First-principles data

compound	space group	method	hole mass (harmonic mean over directions) [m_e]	median energy of the optical transitions [eV]
orthorhombic LuTiNO2	Imma	r²SCAN	0.314	4.873